{"formula": "D019 Fe3Ga", "case": "+2% [0001] uniaxial strain", "xc": "PBEsol+SOC", "net magnetic moment [μB per atom]": 1.62}
{"formula": "Ba3Ta2CrO9 (barium tantalum chromium oxide)", "sg": "#164", "case": "+2% [0001] uniaxial strain", "xc": "r2SCAN meta-GGA", "net magnetic moment [μB per atom]": 0.13}
{"formula": "Fe2MnPd intermetallic", "sg": "#225", "case": "P = 10 GPa", "xc": "PBEsol+SOC", "net magnetic moment [μB per atom]": 1.88}
{"formula": "Fe2PdPtTe8", "sg": "C2/m", "xc": "PBEsol+SOC", "net magnetic moment [μB per atom]": 0.12}